formula, space group, system, method, surface energy γ [J/m²]
Sc₃ZrO, R3m, (011̄8) surface, DFT (r2SCAN), 1.22
rutile GeO2, P42/mnm, (210) surface, r2SCAN+rVV10, 1.70